First-principles data

r²SCAN gives an O atom (bonded to 3 In and 1 Zn; 3.00 Å from the defect) at an O vacancy (charge +2; the missing O was bonded to 2 In, 1 Ga and 1 Zn; nearest metals Zn at 2.0 Å, Ga at 2.4 Å, In at 2.4 Å, In at 2.4 Å and Zn at 3.2 Å) in amorphous In-Ga-Zn oxide (In:Ga:Zn = 2:1:2) (remark: not checked against measurements; a learned potential made the glass; includes a lasting rearrangement of the glass; without the cell's charged background, about 0.2 eV higher per unit of positive charge; with the core hole its sign may differ) an O 1s XPS binding energy shift (initial-state approximation) referenced to the mean of all O sites in the defect-free film of 0.34 eV and an initial-state ΔBE(O 1s) vs. the same atom without the defect of 0.19 eV. r²SCAN gives an O atom (bonded to 2 In and 2 Ga; 2.92 Å from the defect) at an O vacancy holding one H (charge -1; as H on metal; the missing O was bonded to 2 In and 2 Ga; nearest metals Ga at 1.8 Å, Ga at 2.2 Å, In at 2.3 Å, In at 2.3 Å and Ga at 3.4 Å) in amorphous oxide with a metal composition of In:Ga:Zn = 4:1:1 (remark: not checked against measurements; a learned potential made the glass; the structure isn't a minimum in HSE06; it may ionize in a larger cell; metals trap two of the electrons, and in HSE06 such forms are almost never as stable as charge +1; without the cell's charged background, about 0.2 eV higher per unit of positive charge; with the core hole its sign may differ) an O 1s XPS binding energy shift (initial-state approximation) referenced to the mean of all O sites in the defect-free film of 0.13 eV and an initial-state ΔBE(O 1s) vs. the same atom without the defect of 0.07 eV. r²SCAN predicts that an O atom (neighbours Ga at 1.86 Å (which has 4 O), Zn at 1.98 Å (4 O), Zn at 2.24 Å (4 O), In at 2.25 Å (5 O); 2.43 Å from the defect) at an O vacancy (charge +2; the missing O was bonded to 2 In, 1 Ga and 1 Zn; nearest metals Ga at 2.1 Å, In at 2.4 Å, Zn at 2.6 Å, In at 2.8 Å and Zn at 3.2 Å) in amorphous-phase InGaZnO₄ (remark: not checked against measurements; a learned potential made the glass; includes a lasting rearrangement of the glass; without the cell's charged background, about 0.2 eV higher per unit of positive charge; with the core hole its sign may differ) has an O 1s XPS binding energy shift (initial-state approximation) referenced to the mean of all O sites in the defect-free film of 0.73 eV and an initial-state ΔBE(O 1s) vs. the same atom without the defect of 0.56 eV. r²SCAN predicts that an O atom (bonded to 1 In, 1 Ga and 1 Zn; 3.69 Å from the defect) at an O vacancy holding two H (charge +2; as one H on metal and a hydroxyl; the missing O was bonded to 2 In and 2 Zn; nearest metals Zn at 1.8 Å, In at 2.1 Å, In at 2.4 Å, Zn at 3.0 Å and Ga at 3.4 Å) in amorphous oxide with a metal composition of In:Ga:Zn = 1:1:2 (remark: not checked against measurements; a learned potential made the glass; without the cell's charged background, about 0.2 eV higher per unit of positive charge; with the core hole its sign may differ) has an O 1s XPS binding energy shift (initial-state approximation) referenced to the mean of all O sites in the defect-free film of -0.48 eV and an initial-state ΔBE(O 1s) vs. the same atom without the defect of 0.29 eV. r²SCAN gives an O atom (bonded to 1 In, 1 Ga and 1 Zn; 3.17 Å from the defect) at an O vacancy holding two H (charge +2; as one H on metal and a hydroxyl; the missing O was bonded to 3 In and 1 Zn; nearest metals In at 2.0 Å, Zn at 2.1 Å, In at 2.3 Å, In at 2.7 Å and Ga at 3.1 Å) in amorphous oxide with a metal composition of In:Ga:Zn = 4:2:3 (remark: not checked against measurements; a learned potential made the glass; without the cell's charged background, about 0.2 eV higher per unit of positive charge; with the core hole its sign may differ) an O 1s XPS binding energy shift (initial-state approximation) referenced to the mean of all O sites in the defect-free film of -0.40 eV and an initial-state ΔBE(O 1s) vs. the same atom without the defect of -0.05 eV. r²SCAN predicts that an O atom (bonded to 3 In and 1 Ga; 2.90 Å from the defect) at an O vacancy holding one H (charge +1; as H on metal; the missing O was bonded to 3 In and 1 Ga; nearest metals Ga at 1.9 Å, In at 2.2 Å, In at 2.5 Å, In at 2.8 Å and In at 3.2 Å) in amorphous indium-gallium oxide (1:1 In:Ga) (remark: not checked against measurements; a learned potential made the glass; without the cell's charged background, about 0.2 eV higher per unit of positive charge; with the core hole its sign may differ) has an O 1s XPS binding energy shift (initial-state approximation) referenced to the mean of all O sites in the defect-free film of -0.23 eV and an initial-state ΔBE(O 1s) vs. the same atom without the defect of -0.04 eV. r²SCAN gives an O atom (bonded to 1 In and 2 Ga; 2.45 Å from the defect) at interstitial H (charge -1; as H on metal; nearest metals Zn at 1.8 Å, In at 1.8 Å, Ga at 2.3 Å, Zn at 2.6 Å and In at 3.5 Å) in amorphous oxide with a metal composition of In:Ga:Zn = 3:1:2 (remark: not checked against measurements; a learned potential made the glass; usually not the lowest form at this charge; without the cell's charged background, about 0.2 eV higher per unit of positive charge; with the core hole its sign may differ) an O 1s XPS binding energy shift (initial-state approximation) referenced to the mean of all O sites in the defect-free film of 0.29 eV and an initial-state ΔBE(O 1s) vs. the same atom without the defect of 0.01 eV. r²SCAN gives an O atom (bonded to 3 Ga; 3.02 Å from the defect) at interstitial H (charge +1; as a hydroxyl; nearest metals Ga at 2.5 Å, Ga at 2.7 Å, Ga at 2.8 Å, Ga at 2.8 Å and Ga at 2.8 Å) in amorphous-phase Ga₂O₃ (remark: not checked against measurements; a learned potential made the glass; without the cell's charged background, about 0.2 eV higher per unit of positive charge; with the core hole its sign may differ) an O 1s XPS binding energy shift (initial-state approximation) referenced to the mean of all O sites in the defect-free film of -0.09 eV and an initial-state ΔBE(O 1s) vs. the same atom without the defect of 0.07 eV. r²SCAN gives an O atom (bonded to 2 In and 1 Ga; to 3 In and 1 Ga without the defect; 1.90 Å from the defect) at an O vacancy (charge +2; the missing O was bonded to 2 In and 1 Ga; nearest metals In at 2.5 Å, In at 2.6 Å, Ga at 2.9 Å, Ga at 3.1 Å and In at 3.5 Å) in amorphous indium-gallium oxide (3:1 In:Ga) (remark: not checked against measurements; a learned potential made the glass; without the cell's charged background, about 0.2 eV higher per unit of positive charge; with the core hole its sign may differ) an O 1s XPS binding energy shift (initial-state approximation) referenced to the mean of all O sites in the defect-free film of 0.39 eV and an initial-state ΔBE(O 1s) vs. the same atom without the defect of 0.12 eV. r²SCAN predicts that an O atom (neighbours Ga at 1.87 Å (which has 4 O), Zn at 1.98 Å (3 O), Zn at 2.01 Å (5 O), Zn at 2.15 Å (4 O); 2.55 Å from the defect) at an O vacancy holding one H (charge +1; as H on metal; the missing O was bonded to 1 In and 3 Zn; nearest metals Zn at 1.9 Å, Zn at 1.9 Å, Zn at 1.9 Å, In at 2.4 Å and Zn at 3.4 Å) in amorphous oxide with a metal composition of In:Ga:Zn = 1:1:4 (remark: not checked against measurements; a learned potential made the glass; without the cell's charged background, about 0.2 eV higher per unit of positive charge; with the core hole its sign may differ) has an O 1s XPS binding energy shift (initial-state approximation) referenced to the mean of all O sites in the defect-free film of 0.23 eV and an initial-state ΔBE(O 1s) vs. the same atom without the defect of 0.70 eV. r²SCAN gives an O atom (bonded to 2 In and 1 Ga; 2.63 Å from the defect) at an O vacancy (charge +2; the missing O was bonded to 4 In; nearest metals In at 2.2 Å, In at 2.4 Å, In at 2.4 Å, In at 2.4 Å and Zn at 3.6 Å) in amorphous In-Ga-Zn oxide (In:Ga:Zn = 5:1:3) (remark: not checked against measurements; a learned potential made the glass; without the cell's charged background, about 0.2 eV higher per unit of positive charge; with the core hole its sign may differ) an O 1s XPS binding energy shift (initial-state approximation) referenced to the mean of all O sites in the defect-free film of 0.22 eV and an initial-state ΔBE(O 1s) vs. the same atom without the defect of 0.42 eV. r²SCAN predicts that an O atom (bonded to 3 In; 3.22 Å from the defect) at an O vacancy holding one H (charge +1; as H on metal; the missing O was bonded to 3 In and 1 Zn; nearest metals In at 2.1 Å, In at 2.2 Å, Zn at 2.4 Å, In at 2.8 Å and In at 3.4 Å) in amorphous In-Ga-Zn oxide (In:Ga:Zn = 10:1:1) (remark: not checked against measurements; a learned potential made the glass; without the cell's charged background, about 0.2 eV higher per unit of positive charge; with the core hole its sign may differ) has an O 1s XPS binding energy shift (initial-state approximation) referenced to the mean of all O sites in the defect-free film of -0.34 eV and an initial-state ΔBE(O 1s) vs. the same atom without the defect of -0.26 eV.